rev-vdW-DF2 predicts that CH2N* on the N-terminated ε-TaN(10-11) surface has a shortest bond from adsorbate C to surface Ta of 2.32 Å, a shortest bond from adsorbate H to surface Ta of 2.21 Å, a shortest bond from adsorbate N to surface Ta of 2.16 Å, a longest C-H bond length within the adsorbate of 1.14 Å and a C-N bond length within the adsorbate of 1.42 Å. r2SCAN+rVV10 predicts that acetylacetone (enol) adsorbed on bare Ta(110) (coverage 0.81 per nm², intact) has a shortest bond from adsorbate C to surface Ta of 2.23 Å, a shortest bond from adsorbate O to surface Ta of 2.12 Å, a shortest bond from adsorbate H to surface Ta of 2.22 Å, a largest change in C-O bond length on adsorption of 0.213 Å, a largest change in C-C bond length on adsorption of 0.091 Å and a largest change in O-H bond length on adsorption of -0.065 Å.